[r²SCAN shifted to the HSE06 gap + SOC] LiAcOTe (P4/nmm): refractive index at 589 nm (across c) = 2.47, refractive index at 589 nm (along c) = 2.40
[HSE06] Cu2TiS3 (Cmc21): calculated least direct gap = 1.10 eV, calculated band gap with spin-orbit coupling = 0.92 eV